When B4 Ir3 Zr1 (P63/m, hexagonal) is calculated with r²SCAN, the ρ_calc is 13.43 g/cm3, the energy above the convex hull of competing phases is 4 meV/atom, the E_coh is 7.02 eV atom⁻¹ and the N(EF) is 0.32 per eV per atom.
When Al9 Ru16 Ta7 (P4/mmm, tetragonal) is calculated with r²SCAN, the ρ_calc is 11.30 g/cm3, the energy above the convex hull of competing phases is 2 meV/atom, the E_coh is 6.72 eV atom⁻¹ and the N(EF) is 0.20 per eV per atom.